MgCd5S6 [#8], (010) biaxial strain, ε_∥ = -3.6%, ε_⊥ = 0 | PBEsol | static dielectric constant κ: 8.4
AgGaSe2O8 [#12] | r2SCAN+D4 | static dielectric constant κ: 8.6